When monoclinic Mo3Se2S2Te2 in #8 is calculated with rVV10 (remark: doubtful), the mean electron mass is 0.71 electron masses.

We ran DFT-PBEsol on CaV2O6 in C2/m (-1.5% uniaxial strain along [010]) (remark: doubtful) and found that its mean electron mass is 4.24 electron masses.

We ran vdW-DF-cx on rhombohedral Na3NO3Se in #161 (lattice parameters set to Ag3NO3Se values) and found that its mean electron mass is 0.45 electron masses.

We ran DFT (LDA) on 2H-copper aluminum dioxide (+2.4% uniaxial deformation along [11-20]) and found that its mean electron mass is 0.70 electron masses.

We ran TASK on trigonal NaLiZnSe2 in #156 and found that its mean electron mass is 0.22 electron masses.

When monoclinic C6H2F4O2 in #14 (at p = 2 GPa) is calculated with rVV10, the mean electron mass is 0.60 electron masses.

We ran GAM on monoclinic Li3CrH6 in #12 and found that its mean electron mass is 1.11 electron masses.

We ran DFT (LDA) on SeS in P1 (+2% biaxial strain in the (001) plane) and found that its mean electron mass is 0.78 electron masses.